Formula & Space group & Case & Theory & Heat of formation [eV atom⁻¹] \\
\hline
AgGaSiO5 & P1, triclinic & - & DFT-r2SCAN & -1.79 \\
NbO(SeO3)F & P3_1, trigonal & - & r²SCAN+rVV10 & -2.07 \\
NaMoRe2O6 & P-1, triclinic & - & r²SCAN+rVV10 & -1.82 \\
NdPd3H4 & C2, monoclinic & - & r²SCAN+rVV10 & -0.45 \\
Nb2MoSi2 & P4/mbm & - & DFT-r2SCAN & -0.59 \\
MnSi2Bi & P2/m & - & r²SCAN+rVV10 & -0.09 \\
LaAu2O & P4/nmm, tetragonal & - & DFT-r2SCAN & -1.71 \\
GeIrO3 & Pm & - & DFT-r2SCAN & -1.29 \\
Cu2Se3 & Pnnm, orthorhombic & - & r²SCAN+rVV10 & -0.09 \\
BaSc2Sn3 & P-1, triclinic & - & DFT-r2SCAN & -0.68 \\
Sr2Mo2O5 & I4/mmm, tetragonal & - & DFT-r2SCAN & -2.47 \\
HgCoF6 & Fm-3m, cubic & - & DFT-HSE06 & -1.63 \\
Al2MoSe4 & P1, triclinic & - & r²SCAN+rVV10 & -0.81 \\
zircon-type holmium chromate & - & - & r²SCAN+U & -2.82 \\
Sr2YGaO5 & P4/nmm, tetragonal & non-spin-polarized & r²SCAN+U & -3.08 \\
Al2RuO6 & P-42_1m, tetragonal & - & DFT-r2SCAN & -2.14 \\
Y8Si & P2_1/c, monoclinic & non-spin-polarized & DFT-r2SCAN & -0.15 \\
W2Au3P6 & Pmn21 & no spin & r²SCAN+rVV10 & -0.17 \\
rhenium dinitride & P4/mbm, tetragonal & - & DFT-r2SCAN & 0.56 \\
ScCu3 & Pm-3m, cubic & - & DFT-r2SCAN & -0.02 \\
Mo6FeCo2B6 & Immm, orthorhombic & - & DFT-r2SCAN & -0.44 \\
Cu2Mg2O3 & Pm & - & DFT-r2SCAN & -1.88 \\
BiPtO4 & P2/c & - & r²SCAN+rVV10 & -0.86 \\
Ca4V3O7 & R-3 & - & DFT-HSE06 & -2.75 \\